At the ωB97X-D3(BJ) level, the insertion reaction ZrCl₄ + GeH₂ → Zr(GeH₂Cl)Cl₃ in the gas phase (remark: the bond is only partly broken in the product) shows a Hirshfeld charge on Zr in the product of 0.50 e and a Hirshfeld charge on Ge in the product of 0.20 e.